First-principles data

| formula | space group | case | theory | calculated minimum direct band gap [eV] |
|---|---|---|---|---|
| Sc$_4$HgAs$_4$Se | R3m | - | SCAN | 1.601 |
| CdBa$_2$S$_3$ | Pnma | shear strain of +1.8% between the [100] and [001] directions | PBEsol+D3(BJ) | 1.990 |
| Bi$_2$Sr$_5$OTe | P4/mmm | at 4.5 gigapascals | GGA-PBEsol | 0.493 |
| ZnBiPTe | R$\bar{3}$m | under biaxial strain of +1% in the (0001) plane | rev-vdW-DF2 | 0.318 |